Simulation summary

Pd at the (11-22)[1-100] symmetric tilt grain boundary in hcp Ru, one solute atom per 0.95 nm² | RPBE (remark: only its sign in r2SCAN was checked against measurements) | Rice-Wang change in the work of separation per solute atom (negative if embrittling) (solute at its most stable site on either fracture surface) -1.00 eV
Bi impurity at the Σ9 (114)[1$\bar{1}$0] symmetric tilt grain boundary in body-centered cubic Mo, one solute atom per 0.84 nm² | r²SCAN (remark: only its sign was checked against measurements) | Rice-Wang change in the work of separation per solute atom (negative if embrittling) (solute left where the cleavage finds it) -2.04 eV | change in the work of separation per area (solute left where the cleavage finds it) -0.39 J/m²
Ga at the Σ3 (112)[1-10] symmetric tilt grain boundary in fcc Cu, one solute atom per 0.63 nm² | GGA-PBEsol (remark: only its sign in r2SCAN was checked against measurements) | Rice-Wang change in the work of separation per solute atom (negative if embrittling) (solute left where the cleavage finds it) -0.38 eV